Crystal	Space group	Case	Method	Remark	Result
WNiB	Pnma	(101) surface, no spin	r2SCAN	-	surface formation energy 3.44 J/m^2
Sn3Pb7Au3Pt7Hf4Sc3Th3	R3m, #160	-	r2SCAN+rVV10	-	crystal density 12.51 g cm⁻³; E_compound − E_competing phases 47 meV atom⁻¹; energy of cohesion 5.68 eV atom⁻¹
Bi2Zr5O13	P21/c	-	r2SCAN	-	atomic volume 13.2 Å³/atom
SnGa3MgP5	C222_1, #20	-	r2SCAN	-	crystal density 3.83 g cm⁻³; E_compound − E_competing phases 28 meV atom⁻¹; energy of cohesion 3.50 eV atom⁻¹
Pt3Er	Pm-3m, #221	-	r2SCAN	-	elastic shear modulus 82 GPa; E-modulus 217 GPa
InAsO3(001) surface	Pnma, #62	-	r2SCAN	-	surface formation energy 0.32 J/m^2
Mg4BiSe2I	I-4, #82	-	r2SCAN	-	bulk modulus K 36 GPa
Ir3Ba4O10	Cmce, #64	-	r2SCAN	the magnetic order is undecided	maximum magnetic moment on an individual atom 0.21 Bohr magnetons; volume magnetization μ_0M 0.05 T; modulus of the electron spin polarization P(E_F) 97 %; ferromagnetic stabilization energy relative to the lowest competing magnetic order 0.0 meV per magnetic atom